Simulation summary

post-perovskite magnesium metagermanate (space group #63), +2% biaxial strain in the (010) plane by r²SCAN => maximum first-shell bond length around germanium 1.925 Å, strain perpendicular to the (010) plane -0.825 %
GeSiO4 (space group Cmmm), at 16 GPa by r²SCAN => maximum first-shell bond length around germanium 1.869 Å, dilatation ΔV/V -4.958 %
orthorhombic Cu2GeSe3 (space group Imm2), -0.5% biaxial strain in the (001) plane by r²SCAN => maximum first-shell bond length around germanium 2.502 Å, strain perpendicular to the (001) plane 0.623 %
SnPbGe2Si8 (space group P1), +1.2% biaxial strain in the (010) plane by r²SCAN => maximum first-shell bond length around germanium 2.725 Å, strain perpendicular to the (010) plane -0.642 %
GeSi3C3Sn (space group #8), +1% biaxial strain in the (010) plane by r²SCAN => maximum first-shell bond length around germanium 2.449 Å, strain perpendicular to the (010) plane -0.399 %
Si4C3Ge (space group #25), at 6 GPa by r²SCAN => maximum first-shell bond length around germanium 2.323 Å, dilatation ΔV/V -3.280 %
La3Y3InGa2Ge3 (space group C2), -3% biaxial strain in the (001) plane by r²SCAN => maximum first-shell bond length around germanium 2.719 Å, strain perpendicular to the (001) plane 1.761 %